r2SCAN meta-GGA gives an O atom (bonded to 1 In and 3 Zn; to 2 In and 2 Zn without the defect; 3.93 Å from the defect) at an O vacancy (charge +2; the missing O was bonded to 1 In, 1 Ga and 1 Zn; nearest metals In at 2.2 Å, Zn at 2.2 Å, Ga at 2.8 Å, Zn at 3.1 Å and In at 3.5 Å) in amorphous InGaZnO$_4$ with a low mass density of 5.24 g cm⁻³ (remark: such values missed their lab check; a learned potential made the glass; includes a lasting rearrangement of the glass) a ¹⁷O quadrupolar coupling constant C_Q of -3.18 MHz and an EFG tensor asymmetry of 0.39.